formula  space group  system  functional  remark  result
InCdAsS  #160  indium vacancy defect  r²SCAN+rVV10 with HSE06 band edges  further charges may be stable  number of unpaired electrons in the +1 charge state 0.00; number of unpaired electrons in the -2 charge state 1
Bi2In5Te (010) surface  #8  outermost layer In1.5Bi1.5 (out of In2Bi2), subsurface In3Te  r²SCAN+rVV10  -  electron work function 3.99 eV
Ag3P11  Cm  (20-1) surface, ending in 2 P over Ag, from the bulk band edges  hybrid DFT (HSE06)  -  ionisation energy 4.97 eV
RbZn2HP2O8 (010) surface  #2  outermost layer H, subsurface ZnO2, from the bulk band edges  hybrid DFT (HSE06)  -  E_vac − E_CBM 1.47 eV
CuMgAs  #129  magnesium vacancy defect, at the chemical potential limit most favorable to the defect  r²SCAN with HSE06 band edges  -  formation energy with the Fermi level at midgap -0.16 eV
MgAg2SiTe4  #121  magnesium-site vanadium  r²SCAN+rVV10 with HSE06 band edges  further charges may be stable  number of unpaired electrons in the +1 charge state 2; number of unpaired electrons in the 0 charge state 3
NiLaSb (100) surface  #216  outermost layer LaSb, subsurface Ni, from the bulk band edges  hybrid DFT (HSE06)  -  ionisation energy 3.45 eV
Mn2CrGeC (101) surface  #140  outermost layer Mn, subsurface CrGe, Mn and C and, on the other side, outermost layer C, subsurface Mn  DFT (r2SCAN)  -  average surface energy 1.79 J/m2; tensile surface stress averaged over both faces and all in-plane directions 0.2 N/m